r2SCAN run on BaAl2O4 in P6322, S substituting for O (5-fold site), 1 in 24 finished: ΔE_sub = 3.45 eV
LDA run on YSeO3F in P21/c, point defect P_O (3-fold site), 1 in 12 (remark: doubtful: it includes the strain energy of another functional's geometry) finished: ΔE_sub = 6.22 eV
LDA run on ZnSrBaP2 in Cmc21 (remark: doubtful: it includes the strain energy of another functional's geometry) finished: formation energy per atom = -1.01 eV atom⁻¹
HSE06 run on Mn3N (11-20) in P-6m2, 6.4 Å film finished: D(E) averaged from about 0.2 eV below to about 0.2 eV above EF = 0.284 states/eV per atom, spin polarization near the Fermi level = 7.20 %